Simulation summary

Q: What does r²SCAN give for BiPd3Ca2 (R-3m)?
A: The plasma frequency is 4.72 eV, the rms Fermi velocity is 7.03 ×10⁵ m/s, the resistivity times mean free path is 16.6 ×10⁻¹⁶ Ω m², the lowest plasma frequency is 3.86 eV, the highest plasma frequency is 6.09 eV and the resistivity times mean free path along best axis is 11.0 ×10⁻¹⁶ Ω m².

Task: estimate the r²SCAN result for SnAg3 (Fm-3m).
Answer: states at the Fermi level per eV per atom of its element (Ag 4d) 0.039, states at the Fermi level per eV per atom of its element (Sn 5s) 0.069 and states at the Fermi level per eV per atom of its element (Sn 5p) 0.46

Q: What does r²SCAN give for the 193Ir Mössbauer spectrum of Ir5Fe4V4 (I4/m)?
A: The mean isomer shift against Ir metal is 1.14 mm/s.

Task: estimate the r²SCAN result for Zn3Ir2Ca (Cmcm).
Answer: electrons per atom (filled shells, Ir 5d) 8.6, band centre from the Fermi level (filled shells, Ir 5d) -2.35 eV, electrons per atom (filled shells, Zn 3d) 10 and band centre from the Fermi level (filled shells, Zn 3d) -7.15 eV

Task: estimate the r2SCAN+rVV10 result for Bi3Ni (Im-3).
Answer: quadrupole coupling size (Bi) 268 MHz and highest NQR line (Bi) 43.6 MHz

Task: estimate the r2SCAN shifted to the HSE06 gap result for NpULi2N4 (I-4m2).
Answer: calculated onset above band gap 0.07 eV, onset of direct absorption at 10 per μm 2.20 eV, direct absorption at 589 nm 1.6 per μm and efficiency of an ideal solar cell 0.5 μm thick by direct absorption 20.1 %

Task: estimate the r2SCAN+U result for Ba6UO8 (Fm-3m).
Answer: permittivity at 633 nm (ε1) 1.8 and permittivity at 633 nm (ε2) 0.89

Task: estimate the r2SCAN+U shifted to the HSE06 gap result for LiMn2F6 (C2).
Answer: refractive index at 589 nm (at 37° from c) 1.47, refractive index at 589 nm (at 35° from a) 1.58 and refractive index at 589 nm (along b) 1.77

Q: What does r²SCAN give for IrFe3Ti2 (P63/mmc)?
A: The mean Bader basin volume (Ti) is 10.7 Å³, the mean Bader basin volume (Fe) is 13.4 Å³ and the mean Bader basin volume (Ir) is 21.8 Å³.

Task: estimate the r²SCAN result for CuAu5Al (Cmcm).
Answer: field gradient Vzz (Cu) -3.26 ×10²¹ V/m², field gradient's asymmetry (Cu) 0.47, quadrupole coupling size (Cu) 17.3 MHz, highest NQR line (Cu) 8.99 MHz, field gradient Vzz (Al) 2.97 ×10²¹ V/m² and field gradient's asymmetry (Al) 0.44

Task: estimate the r²SCAN result for PdSc2Si3 (P6/mmm).
Answer: calculated band gap 0.00 eV

Task: estimate the r²SCAN result for InNiMg2Ba (P4/mmm).
Answer: colour CIELAB (L*) 78, colour CIELAB (a*) -2, colour CIELAB (b*) -1 and colour CIELAB (C*) 3